La2P (Pnnm, No. 58) / r2SCAN meta-GGA / elastic Debye temperature: 183.2 K